First-principles data

wurtzite GaN with As on 4.17% of the anion sites, stress-free, Ga48N46As2 cell, single domain | PBEsol (remark: the same calculation in r2SCAN+rVV10 missed its lab check) | piezoelectric strain coefficient d$_{33}$ 2.8 pm/V | piezoelectric strain coefficient d$_{31}$ -1.4 pm/V | piezoelectric strain coefficient d$_{15}$ -3.0 pm/V | d33,f (clamped film, along c) 2.10 pm/V
wurtzite ZnS with Cd on 41.7% of the cation sites, stress-free, one quasi-random Zn28Cd20S48 cell, single domain | PBEsol (remark: not checked against measurements) | piezoelectric strain coefficient d$_{33}$ 4.3 pm/V | piezoelectric strain coefficient d$_{31}$ -2.5 pm/V | piezoelectric strain coefficient d$_{15}$ -6.5 pm/V | d33,f (clamped film, along c) 2.39 pm/V